Simulation summary

Crystal  Space group  System  Theory  Remark  Result  observed
PdAg4Cd2In  R-3m  -  DFT-PBE  -  mean density of states in a window of roughly ±0.2 eV centred on E_F 0.293 states/eV per atom  -
AuAg2Sn  P-6m2  -  PBEsol+D3(BJ)  doubtful  mean density of states in a window of roughly ±0.2 eV centred on E_F 0.307 states/eV per atom; ⟨v_F⟩ 10.52 10⁵ m/s  -
W4MoN5  P-6m2  -  DFT-PBE  -  mean density of states in a window of roughly ±0.2 eV centred on E_F 0.558 states/eV per atom  -
face-centered cubic Au  -  pressure: 2 GPa  PW91  -  mean density of states in a window of roughly ±0.2 eV centred on E_F 0.278 states/eV per atom; ⟨v_F⟩ 13.57 10⁵ m/s; isotropically averaged Drude plasma energy 9.040 eV; orientationally averaged ρλ figure of merit 8.283 10⁻¹⁶ Ω m²  Au (Fm-3m) at ambient pressure: plasma energy = 9.06 eV (Drude fit to measured dielectric function)
RuAl2Co  Fm-3m  -  DFT-PBE  doubtful  mean density of states in a window of roughly ±0.2 eV centred on E_F 0.510 states/eV per atom  -
NbWS3Te  P3m1  -0.8% biaxial strain in the (0001) plane  DFT (LDA)  -  mean density of states in a window of roughly ±0.2 eV centred on E_F 0.461 states/eV per atom  -
HfW  Pm-3m  +2.4% equibiaxial strain in (110), other strain components zero  DFT-PBEsol  -  mean density of states in a window of roughly ±0.2 eV centred on E_F 1.624 states/eV per atom; ⟨v_F⟩ 4.859 10⁵ m/s; strain-induced change in total energy 25.90 meV per atom; average in-plane stress (tensile positive) 9.171 GPa  -
fcc Pd  -  [111] axis strained by +1%, remaining dimensions unchanged  DFT (r2SCAN)  -  mean density of states in a window of roughly ±0.2 eV centred on E_F 2.095 states/eV per atom; ⟨v_F⟩ 2.848 10⁵ m/s; strain-induced change in total energy 1.204 meV per atom; uniaxial tensile stress (negative in compression) 2.562 GPa  -
Ga2NP  P3m1  -  PBE+rVV10L  -  mean density of states in a window of roughly ±0.2 eV centred on E_F 0.220 states/eV per atom  -
Cr2CN  P-6m2  -  DFT-PBE  -  mean density of states in a window of roughly ±0.2 eV centred on E_F 0.453 states/eV per atom  -
InAlAsSb  Pmm2  at 2 GPa  DFT-PBEsol  -  mean density of states in a window of roughly ±0.2 eV centred on E_F 0.386 states/eV per atom  -
CoAgSi2  Pmn21  -  vdW-DF-C09  doubtful: it relaxed to a cell whose proportions differ from the given one's by over 8%  mean density of states in a window of roughly ±0.2 eV centred on E_F 0.417 states/eV per atom  -